titanium substituting for copper at the (211) twin boundary in θ-CuAl₂, on the Cu site under the strongest compression, 1 solute/0.74 nm² by DFT-r2SCAN (remark: not checked against measurements; a lower, rearranged form isn't counted) → segregation energy from a substitutional site in bulk CuAl2 (negative if bound) -0.32 eV